## hexagonal CaWB4 [P6/mmm]
DFT (r2SCAN) results
absorption of a small sphere in water (400 to 700 nm): 16 μm²/μm³
absorption of a small sphere in water (700 to 1350 nm): 6.1 μm²/μm³

## hexagonal Zr6PdSn2 [P-62m]
DFT (r2SCAN) results
absorption of a small sphere in water (400 to 700 nm): 17 μm²/μm³
absorption of a small sphere in water (700 to 1350 nm): 4.8 μm²/μm³

## orthorhombic Pd2PtAs [Cmcm]
DFT (r2SCAN) results
absorption of a small sphere in water (400 to 700 nm): 18 μm²/μm³
absorption of a small sphere in water (700 to 1350 nm): 5.1 μm²/μm³

## Ni3PtSi4 [Pmm2]
DFT (r2SCAN) results
absorption of a small sphere in water (400 to 700 nm): 12 μm²/μm³
absorption of a small sphere in water (700 to 1350 nm): 5.3 μm²/μm³

## monoclinic Ti8C2N [C2/m]
DFT (r2SCAN) results
absorption of a small sphere in water (400 to 700 nm): 15 μm²/μm³
absorption of a small sphere in water (700 to 1350 nm): 5.7 μm²/μm³

## rhombohedral In4GaSn2 [R-3m]
DFT (r2SCAN) results
absorption of a small sphere in water (400 to 700 nm): 7.7 μm²/μm³
absorption of a small sphere in water (700 to 1350 nm): 1.9 μm²/μm³

## monoclinic Ca2Mg3Ag2 [C2/m]
DFT (r2SCAN) results
absorption of a small sphere in water (400 to 700 nm): 25 μm²/μm³
absorption of a small sphere in water (700 to 1350 nm): 3.4 μm²/μm³

## tetragonal Rh3SnB [I4/mcm]
DFT (r2SCAN) results
absorption of a small sphere in water (400 to 700 nm): 14 μm²/μm³
absorption of a small sphere in water (700 to 1350 nm): 4.0 μm²/μm³